Calculated properties

α-cristobalite SiO2(101) with 4.9 Q³ silanols/nm², surface O atom (bonded to Si, and to Mo of the adsorbate; 0.4 Å below the adsorbate-free surface's top heavy atom) beside the adsorbed product of the step O-Mo(NtBu)2(NMe2)* + O → O-Mo(NtBu)2(NMeCH2)* + OH (earlier: Mo(NtBu)2(NMe2)2 binds at O-H and loses NMe2 as HNMe2), surface coverage 0.61 nm⁻² by r²SCAN+rVV10 (remark: the product may have lower forms) -> d_O-Si 1.59 Å, distance from surface O to the bonded Mo atom of the adsorbate 1.95 Å